Calculated properties

According to r2SCAN ΔSCF on r2SCAN+rVV10 geometries, a surface N atom (bonded to 3 Si, and to Hf of the adsorbate; 0.3 Å above the adsorbate-free surface's top heavy atom) beside intact adsorbed Hf(NMe2)4 on pristine (10-10) facet of β-phase Si3N4 (surface coverage 0.76 nm⁻²) (remark: its lab check passed, but had no case like this; at best metastable, as a reacted form is lower; a bond of the surface opens) has an EB(N 1s) (adsorbate-free surface E_vac = 0, calibrated to one experimental line) of 404.18 eV, a N 1s chemical shift referenced to the substrate's own N 1s line of 0.67 eV, a N 1s core-level shift excluding final-state screening, relative to the same line of the substrate of 0.86 eV and a relaxation contribution to the N 1s chemical shift with respect to the substrate peak of -0.19 eV.